First-principles data

Formula; Symmetry; Method; Debye temperature from elastic constants [K]
tetragonal GdLa3O; P4/mmm; HSE06; 216.8
monoclinic Ga6NP3As2; Pm; MACE-MPA-0+D3(BJ) (machine-learned potential); 353.8